Calculated properties

With PBEsol, we obtain for Ba4SiGe3 (Cm) (+0.8% uniaxial strain along [010]) a mean atomic volume of 31 Å^3/atom. Calculations on Zn6S3Se2Te (R3m) with MACE-MPA-0 (machine-learned potential) yield a mean atomic volume of 23 Å^3/atom. With SevenNet-0 (machine-learned potential), we obtain for AlTiO3 (Pnma) a mean atomic volume of 9 Å^3/atom. With r2SCAN, we obtain for Al3IrTa2 (P63/mmc) (under 16 GPa) a mean atomic volume of 14 Å^3/atom.